[PW91] 2H-GaSb, -1% uniaxial deformation along [11-20]: cell volume per atom = 30.1 Å³ per atom